Crystal, Symmetry, Case, Method, Remark, ΔHf [eV per atom]
ScSbSe3, R3m, "sheet, 1 layer", PET-OMAD-S+D3(BJ) (machine-learned potential), -, -0.84
Mg2AgGaSe4, I-42m, -, SOGGA, -, -0.75
MgScCu2, Fm-3m, -, r²SCAN, -, -0.21
CaZn3Ga, I4mm, -, r²SCAN, -, -0.33
Sb4S3Te3, P2/m, "sheet, 1 layer", vdW-DF-cx, doubtful: it includes the strain energy of another functional's geometry, -0.14
ScAgZrS4, Imma, -, SCAN, doubtful: it includes the strain energy of another functional's geometry, -1.63
ε-Fe5Al8, -, -, HSE06, doubtful, -0.11
HfNAt, Pmmn, -, rev-vdW-DF2, doubtful: it includes the strain energy of another functional's geometry, -1.62
CsCaSbBr6, P312, -, HSE06, -, -1.55
Ti6CuGa2, P-62m, -, r²SCAN+SOC, -, -0.30
Y3PSb2, I4/mmm, -, HSE06, doubtful: it includes the strain energy of another functional's geometry, -1.50
Ti6V2CN3, Cm, -, HSE06, -, -1.11
Zr2TiSnTe8, P2/m, -, r²SCAN+D3(BJ), -, -0.74
ScRhAs, P-62m, -, MACE-MPA-0 (machine-learned potential), -, -1.13
V5Pd7, C2/m, -, HSE06, doubtful: it includes the strain energy of another functional's geometry, -0.26
Sn6PbGeSi4, C222, -, PBEsol+D3, doubtful: it includes the strain energy of another functional's geometry, 0.15
TaPtTe5, Cmcm, -, rev-vdW-DF2, -, -0.33
Zr6RuSi2, P-62m, -, r²SCAN-L, -, -0.55
MgTl2Cl4, C2/m, -, WC, doubtful: it includes the strain energy of another functional's geometry, -1.36
CsLiCl2, P4/nmm, -, r²SCAN, -, -2.17
WMo2CrN4, P3m1, -, GGA-PBEsol, -, -0.56
K3RbGe2I8, Amm2, -, GGA-PBEsol, doubtful: it relaxed to a cell whose proportions differ from the given one's by over 8%, -1.14
NbMo2Al8, C2/m, -, SevenNet-0 (machine-learned potential), -, -0.39
Li5SbO5, C2/m, -, PBEsol+D3, doubtful: it includes the strain energy of another functional's geometry, -1.98